Simulation summary

LiScO2 in I41/amd was studied in r2SCAN meta-GGA, where its lattice thermal conductivity along the most conductive direction at 300 K (BTE, r2SCAN) equals 5.72 W m-1 K-1, its phonon mean-free-path at a normalised accumulated thermal conductivity of 0.5 at 300 K (Peierls–Boltzmann equation, r²SCAN) equals 47.0 nm and its average lattice thermal conductivity κL at 300 K without isotope scattering (Boltzmann transport equation, r2SCAN) equals 5.65 W m-1 K-1. NaZnP in P4/nmm was studied in r2SCAN meta-GGA, where its lattice thermal conductivity along the most conductive direction at 300 K (BTE, r2SCAN) equals 3.60 W m-1 K-1, its phonon mean-free-path at a normalised accumulated thermal conductivity of 0.5 at 300 K (Peierls–Boltzmann equation, r²SCAN) equals 18.3 nm and its average lattice thermal conductivity κL at 300 K without isotope scattering (Boltzmann transport equation, r2SCAN) equals 3.18 W m-1 K-1.